First-principles data

SnO2 (space group P63mc), sheet, 3 layers by PET-MAD-S 1.6+D3(BJ) (machine-learned potential) -> cleavage energy 0.4 J/m^2
1T-HfSe2 (space group P-3m1), nanosheet, 3L by PET-OMat-S+D3(BJ) (machine-learned potential) -> cleavage energy 0.4 J/m^2
ScHO2 (space group Cmc2_1), nanosheet, 3L by PET-MAD-S 1.6+D3(BJ) (machine-learned potential) -> cleavage energy 0.9 J/m^2
AlCl3 (space group C2/m), nanosheet, 2L by PBE+D3(BJ) -> cleavage energy 0.2 J/m^2
HfZrS2Se2 (space group Cm), sheet, 2 layers by MACE-MPA-0+D3(BJ) (machine-learned potential) -> cleavage energy 0.4 J/m^2
LiOH (space group P4/nmm), nanosheet, 1-layer by PBE+D3(BJ) -> cleavage energy 0.4 J/m^2
ScAgBr4 (space group P2/m), sheet, 2 layers by MACE-MPA-0+D3(BJ) (machine-learned potential) -> cleavage energy 0.2 J/m^2
CuTe2Cl (space group P21/c), sheet, 1 layer by PBE+D3(BJ) -> cleavage energy 0.4 J/m^2
SnGeSe4 (space group P2/m), nanosheet, 1-layer by r²SCAN+D3(BJ) -> cleavage energy 0.3 J/m^2
hexagonal graphite (C), nanosheet, 5L by r²SCAN+rVV10 (remark: doubtful) -> cleavage energy 0.5 J/m^2
Hf2Zr3S10 (space group C2/m), nanosheet, 2L by r²SCAN+D3(BJ) -> cleavage energy 0.3 J/m^2
SnSSe (space group P63mc), sheet, 3 layers by PET-OMat-S+D3(BJ) (machine-learned potential) -> cleavage energy 0.4 J/m^2
Al2SeS (space group P6_3mc), nanosheet, 2L by PBE+D3(BJ) -> cleavage energy 0.3 J/m^2
WMoTe4 (space group Pmmn), sheet, 2 layers by rev-vdW-DF2 -> cleavage energy 0.4 J/m^2
NbWS2Se2 (space group Cm), sheet, 2 layers by PBE+D3(BJ) -> cleavage energy 0.7 J/m^2
gray As (space group R-3m), sheet, 4 layers by PBEsol+D3(BJ) -> cleavage energy 1.2 J/m^2
MgZnCl4 (space group C2/m), nanosheet, 2L by PBE+D3(BJ) -> cleavage energy 0.2 J/m^2
BiInSe2Te (space group R3m), sheet, 1 layer by PBE+D3(BJ) -> cleavage energy 0.4 J/m^2
Bi2Te3 (space group R-3m), nanosheet, 1-layer by PBE+rVV10L -> cleavage energy 0.3 J/m^2
Hf2ZrTiS8 (space group P2/m), nanosheet, 2L by r²SCAN+D3(BJ) -> cleavage energy 0.4 J/m^2
α-GeS, nanosheet, 3L by rev-vdW-DF2 (remark: doubtful) -> cleavage energy 0.5 J/m^2
2H-TaS2, nanosheet, 1-layer by rev-vdW-DF2 -> cleavage energy 0.4 J/m^2
BiSb3S3Te3 (space group Cm), nanosheet, 1-layer by r²SCAN+D3(BJ) -> cleavage energy 0.3 J/m^2
Zr2Sn2S5Se3 (space group Pm), nanosheet, 2L by PET-OMAD-S+D3(BJ) (machine-learned potential) -> cleavage energy 0.6 J/m^2